DFT results

## strontium palladium silicide (SrPd4Si4) (I4/m), (100) face, 8.3 Å thick layer
mBEEF results
remark: doubtful: it includes the strain energy of another functional's geometry
γ_surf: 1.2 J m-2

## Fe2CoNi3 (P-3m1), (11-20) surface, 7.4 Å film
HSEsol results
remark: doubtful: it includes the strain energy of another functional's geometry
γ_surf: 1.9 J m-2

## strontium calcium zinc silicide (SrCaZn2Si2) (P-3m1), (11-20) face, 4.2 Å thick layer
PET-OMat-S (machine-learned potential) results
γ_surf: 0.8 J m-2

## Nb8Ru (I4/mmm), (101) surface, 12.3 Å film
PET-OMat-S (machine-learned potential) results
γ_surf: 2.4 J m-2

## WCo8 intermetallic (I4/mmm), (001) face, 3.5 Å thick layer
DFT-HSE06 results
remark: doubtful: it includes the strain energy of another functional's geometry
γ_surf: 2.1 J m-2

## TaIr2 intermetallic (Cmmm), (010) face, 12.0 Å thick layer
MACE-MPA-0 (machine-learned potential) results
γ_surf: 2.9 J m-2

## CuTiGeSi (P4/nmm), (101) face, 10.0 Å thick layer
DFT-HSE06 results
remark: doubtful: it includes the strain energy of another functional's geometry
γ_surf: 2.0 J m-2

## Fe3Pt2Ni (P4/mmm), (101) surface, 10.3 Å film
HISS results
remark: doubtful: it includes the strain energy of another functional's geometry
γ_surf: 1.8 J m-2

## Au2Ca2PSb (P3m1), (11-20) face, 8.9 Å thick layer
DFT-HSE06 results
remark: doubtful: it includes the strain energy of another functional's geometry
γ_surf: 0.6 J m-2

## barium metastannate (C2/c), (001) face, 11.0 Å thick layer
DFT-PBEsol results
γ_surf: 0.7 J m-2

## LuZn2 intermetallic (Imma), (110) face, 5.5 Å thick layer
PET-OMAD-S (machine-learned potential) results
γ_surf: 1.4 J m-2

## sodium thallium aluminum fluoride (NaTl2AlF6) (Fm-3m), (110) face, 11.7 Å thick layer
DFT-HSE06 results
γ_surf: 0.3 J m-2